crystal	space group	case	method	remark	result
InGaZnO4 (R3m) with F on 1% of the O sites (4.9×10²⁰ cm⁻³)	-	crystal with Ga and Zn in separate layers, periodic array of neutral dopants, site beside 1 Ga and 3 Zn, at the undoped r2SCAN lattice, site symmetry 3m, no spin-orbit coupling	LAK on r2SCAN geometries	the same calculation in HSE06 missed its lab check; another form is close in energy, and other methods may prefer it	Moss–Burstein shift from rigid-band filling of the pure host to the same electron concentration 0.766 eV; rigid-band electron optical effective mass of the undoped host at equal carrier density 0.359 m_e; unscreened plasma energy of the undoped host in the rigid-band approximation at the same electron concentration 1.37 eV
the reaction HCOOH* → HCOO* + H* on Ru(0001) precovered with 5.9 CO per nm²	-	1.02 nm² cell	harmonic transition-state theory on rev-vdW-DF2	this method missed its lab check on clean surfaces' barriers; any barrier to entering the layer is left out	log10 of the unblocked reaction probability per gas-surface encounter at 300 °C (no blocking by the layer) 0.0
the gas-phase ligand exchange SiHCl2CH2CH3 + Zn(C2H5)2 → SiCl2(CH2CH3)2 + ZnH(C2H5)	-	-	PW6B95-D3(BJ)//ωB97X-D3(BJ)	not checked against measurements	enthalpy of reaction at 298 K -40.2 kJ/mol
β-silicon nitride	-	C_Si-C_Si associate, M_tot = 1 μ_B at q = -1, M_tot = 0 μ_B at q = -2, metastable state at q = -2	DD-r2SCAN	one charge is never the lowest (negative U); such barriers missed their lab check, and real ones can be far lower	classical activation energy for electron capture at charge -1, from the CC diagram 0.44 eV; Marcus barrier for electron capture in charge state -1 0.11 eV
α-cristobalite SiO2(101) with 4.9 single silanols per nm²	-	band of the O-H stretch of hydrogen-bonded OH bonded to Si (one mode per cell) at the reacting site after the step O-HfCl3* + MeNH2 → O-HfCl2(NHMe)* + HCl (earlier: HfCl4 binds at O-H and loses Cl as HCl), 1.6 nm² cell	DFT (PBEsol)	another conformer than in r2SCAN+rVV10; the product may have lower forms	mean length of the bonds involved in the stretch 1.023 Å
non-crystalline Ga-Zn oxide of metal composition Ga:Zn = 1:1	-	Zn atom (bonded to 4 O; 2.59 Å from the defect) at interstitial H (charge -1; as a hydroxyl; nearest metals Ga at 2.5 Å, Ga at 2.6 Å, Zn at 2.6 Å, Zn at 2.9 Å and Zn at 3.4 Å)	HSE06 on r2SCAN geometries	such values missed their lab check; a learned potential made the glass; metals trap two of the electrons; includes a lasting rearrangement of the glass; the sign means little, as η is near 1	⁶⁷Zn NQCC (C_Q) -26.8 MHz
α-Al2O3	R-3c	C on Al's site next to Y on Al's site, charge +2, spin 1/2, about C1 symmetry, nucleus: Al with 6 O at 1.81 to 2.01 Å, 2.01 Å from the atom with the most spin	DD-PBE0 on HSE06 geometries	the isotropic part lacks core polarization	²⁷Al Fermi contact coupling A_iso -11.1 MHz; ²⁷Al anisotropic hyperfine constant b (A∥ = a + 2b) 0.88 MHz
non-crystalline In-Ga oxide of metal composition In:Ga = 1:2	-	In atom (bonded to 5 O; 3.62 Å from the defect) at an O vacancy with one H 4.3 Å away (charge +1; as H on metal; the missing O was bonded to 1 In and 2 Ga; the metals nearest to the vacant site are Ga at 1.9 Å, In at 2.0 Å, Ga at 2.3 Å, In at 2.9 Å and Ga at 3.5 Å)	HSE06 on r2SCAN geometries	such values missed their lab check, which had only other elements; a learned potential made the glass; the sign means little, as η is near 1	C_Q (e²qQ/h) of ¹¹⁵In 117 MHz